DFT results

At the RPBE//rev-vdW-DF2 level, Ir(CO)* → Ir* + CO* on the Si-terminated IrSi(011) surface (b < a < c) (remark: this method puts whole depositions too far uphill) shows a reaction energy with each species adsorbed separately of 1.11 eV.
At the RPBE//r²SCAN+rVV10 level, the reaction H* + H* → H2(g) (recombinative desorption) at the two atoms of one dimer (Ga-H and As-H) on otherwise clean GaAs(001)-c(4×4)α (central dimer of the block, 1.28 nm² surface cell) (remark: not checked against measurements; the surface rearranged as it relaxed) shows a net reaction energy to the desorbed, separated products of -0.26 eV, a reaction energy ΔE before by-product desorption, products adsorbed of -0.23 eV and a desorption energy of the gas-phase product of -0.04 eV.
According to rev-vdW-DF2//r²SCAN+rVV10, the reaction N-H* + HfI4 → N-HfI3* + HI on amorphous Si3N4 with 4.3 NH2 and 4.3 NH per 100 Å² of surface (1.16 nm² supercell) (remark: not checked against measurements; its edge-sharing tetrahedra may be unusually reactive; one patch of a glass that a learned potential made; other bonds change too; the adsorbed by-product has given its proton to another atom; the slab has a lower form) has a ΔEr for forming the adsorbed products from the non-interacting reactants of -1.75 eV and an E_des of the gaseous product of 0.91 eV.
According to r²SCAN on r²SCAN+rVV10 geometries, the reaction Si-O + H2O → Si-OH + H-O of one molecule with one Si-O bond in amorphous-phase Hf2Si2O5N2 (at a representative 1.59 Å Si–O bond, attacked Si coordinated by 4 O, leaving O by 1 Si and 1 Hf, Si–O–Hf angle 129°) (remark: the same calculation in r2SCAN+rVV10 missed its lab check on reaction energies; a learned potential made the glass; other bonds change too; the search is unsure in glasses with a metal; the attacked bond doesn't fully break) has a product-state energy with the free molecule plus empty glass as the zero of energy (negative = more stable) of 0.38 eV.
According to optB88-vdW//rev-vdW-DF2, Al3Sc(111), Al/Sc-terminated: cyclo[C(CH2)CCHCHCH]* → cyclo[C(CH)CCHCHCH]* + H* (remark: not checked against measurements) has a reaction energy with each species adsorbed separately of 0.04 eV.
At the r²SCAN+rVV10//rev-vdW-DF2 level, the breakup of surface-bound CHCHCCHC into surface-bound CHCCCHC and H fragments on (021)-oriented, Si-terminated C49 TiSi2 (crystal axes chosen so that a < c < b) (remark: not checked against measurements; the surface itself rearranges) shows a reaction energy with each species adsorbed separately of 0.56 eV.
According to RPBE//rev-vdW-DF2, the reaction Al(dmap)I* → Al(dmap)* + I* on Al/Ni-terminated NiAl(110) (dmap: 1-dimethylamino-2-propoxide) (remark: this method puts whole depositions too far uphill) has a reaction energy with each species adsorbed separately of 0.06 eV.
At the ωB97M-V//r²SCAN+rVV10 level, the reaction O-H* + SiH4 → O-SiH3* + H2 on a-Si2N2O (NH2: 1.7 nm⁻², OH: 3.4 nm⁻², NH: 3.4 nm⁻²) (1.18 nm² supercell) (remark: not checked against measurements; its edge-sharing tetrahedra may be unusually reactive; one patch of a glass that a learned potential made; the gaseous product is hardly bound there; the slab has a lower form) shows a ΔEr for forming the adsorbed products from the non-interacting reactants of -0.96 eV.
According to rev-vdW-DF2, CH3C(O)CHC(CH2)O* dissociation to CH3CCHC(CH2)O* + O* at the (321) surface of molybdenum (remark: not checked against measurements) has a reaction energy with each species adsorbed separately of -1.26 eV.
According to r²SCAN on r²SCAN+rVV10 geometries, the reaction Si-N + H2O → Si-OH + H-N of one molecule with one Si-N bond in Si-rich a-SiN:H with 13 at.% H (Si52N56H16 model) (for one typical Si–N bond of length 1.75 Å, Si bound to 1 H and 3 N, departing N bound to 3 Si, Si–N–Si angles of 108° and 125° to this bond) (remark: the same calculation in r2SCAN+rVV10 missed its lab check on reaction energies; the glass is a bond-switching model; the attacked bond doesn't fully break) has a product-state energy with the free molecule plus empty glass as the zero of energy (negative = more stable) of 1.15 eV.
At the rev-vdW-DF2//r²SCAN+rVV10 level, the reaction Ru(EtCp)* + H2 → RuH* + EtCpH on methylated amorphous SiO2 (a model of SiOCH), with 2.8 Si-CH3 and 1.4 OH per nm², carrying the product of O-H* + Ru(EtCp)(dmpd) → O-Ru(EtCp)* + Hdmpd (1.45 nm² cell) (remark: not checked against measurements; one patch of a glass that a learned potential made; the precursor's own reaction is doubtful; the slab may have a lower form) shows an overall reaction energy, separated reactants to separated products (annealed surface) of 3.27 eV.
According to r²SCAN+rVV10//rev-vdW-DF2, the surface reaction cyclo[CCH(O)CH2CH2CCHCH2CH](ads) → cyclo[CCH(O)CH2CH2CCHCHCH](ads) + H(ads) on Rh(111) (remark: not checked against measurements; the slab's lower magnetic state isn't used) has a reaction energy with each species adsorbed separately of -0.76 eV.
According to rev-vdW-DF2, IrAl(110), Al/Ir-terminated: cyclo[C(CH2CH3)CH2CH2CH2CH2]* → cyclo[C(CH2CH3)CH2CH2CH2CH]* + H* (remark: not checked against measurements) has a reaction energy with each species adsorbed separately of -0.79 eV.
At the rev-vdW-DF2 level, CHNH2(ads) → CHNH(ads) + H(ads) on HfN(100) with mixed Hf/N termination (remark: not checked against measurements; the program warned about an electronic state) shows a reaction energy with each species adsorbed separately of -0.98 eV.
According to RPBE//r²SCAN+rVV10, the reaction O-H* + O-SiH2(NEt2)* → (O)2SiH2* + HNEt2 (later ligand exchange; following O-H* + SiH2(NEt2)2 → O-SiH2(NEt2)* + HNEt2; the grafted Si is bonded to one O of the surface) on amorphous InGaZnO4 with a surface OH concentration of 6.9 per nm² (1.16 nm² surface cell) (remark: not checked against measurements; one patch of a glass that a learned potential made) has a best-site reaction energy, products separated of -0.67 eV.
According to HSE06-D3(BJ)//r²SCAN+rVV10 with a CCSD(T) cluster correction, the reaction Cl(g) + H* → HCl(g) (abstraction by a radical) at a surface Ge atom next to Ge on hydrogen-passivated silicon (001) surface with 2×1 periodicity (2.36 nm² surface cell) (remark: not checked against measurements) has a ΔE_rxn from the separated reactants to the separated products of -1.25 eV, a pre-desorption reaction energy, from separated reactants to adsorbed products of -1.43 eV and a desorption energy of the gas-phase product of 0.18 eV.
At the r²SCAN on r²SCAN+rVV10 geometries level, the reaction Al-N + HBr → Al-Br + H-N of one molecule with one Al-N bond in amorphous-phase AlN (for a single typical 1.9 Å bond, target Al 4-fold coordinated by N, leaving N 4-fold by Al at 112°, 116° and 121° to the bond) (remark: the same calculation in r2SCAN+rVV10 missed its lab check on reaction energies; a learned potential made the glass; other bonds change too; the search is unsure in glasses with a metal; the molecule falls apart with no barrier; the attacked bond doesn't fully break) shows a product-state energy with the free molecule plus empty glass as the zero of energy (negative = more stable) of 4.01 eV.
According to ωB97M-V//r²SCAN+rVV10, the reaction Si-H* + SiH3Cl → Si-SiH2Cl* + H2 on Si(100)-(2×1), with one H on each dimer atom (1.18 nm² cell) (remark: not checked against measurements) has a ΔEr for forming the adsorbed products from the non-interacting reactants of -0.26 eV, a ΔE_rxn (separated reactants → separated products) of -0.18 eV and an E_des of the gaseous product of 0.08 eV.
According to r²SCAN+rVV10//rev-vdW-DF2, the splitting of adsorbed CH into C and H adatoms on Ni/Si-terminated NiSi(111) (remark: not checked against measurements; the surface itself rearranges) has a reaction energy with each species adsorbed separately of 0.24 eV.
According to r²SCAN+rVV10, the reaction Si-OH + NH3 → Si-NH2 + H2O of one molecule with one Si-OH bond in amorphous SiO2 with one OH group to six Si (modelled as Si36O75H6) (at one 1.62 Å bond picked for a low product, with the attacked Si bonded to 4 O, and the leaving O to 1 H and 1 Si at an angle of 114° to the bond) (remark: this method missed its lab check on reaction energies; the glass is a bond-switching model) has a net reaction energy (zero at infinitely separated molecule and glass, byproduct evolved as free gas, exothermic negative) of 0.41 eV.
At the rev-vdW-DF2//r²SCAN+rVV10 level, the reaction [C2H3O2]* + Mo(C6H6)2 → [C2H3O2]Mo(C6H6)* + C6H6 at a full inhibitor layer of acetic acid (bound by AcOH → C2H3O2* + ½ H2; 5.6 per nm²), less one molecule per cell, on TiN (100), bare (1.78 nm² supercell) (remark: not checked against measurements; a structure isn't fully relaxed) shows a ΔE_rxn (separated reactants → separated products) of -0.67 eV.
According to optB88-vdW//rev-vdW-DF2, the reaction CH3CH(CH3)NC(CH3)(O)NCH(CH3)CH3* → CH3CH(CH3)NC(CH3)O* + CH3CH(CH3)N* on Cu(111) (remark: not checked against measurements) has a reaction energy with each species adsorbed separately of -1.90 eV.
At the rev-vdW-DF2 level, CHNH2(a) → CHNH(a) + H(a) on the Si-terminated (112) face of the tetragonal polymorph of WSi2 (remark: not checked against measurements; the surface itself rearranges) shows a reaction energy with each species adsorbed separately of -0.33 eV.
According to r²SCAN+rVV10//rev-vdW-DF2, the decomposition of CH2CH* to CH2C* and H* on the Sc/Si-terminated (010) surface of ScSi indexed with c < a < b (remark: not checked against measurements) has a reaction energy with each species adsorbed separately of 0.11 eV.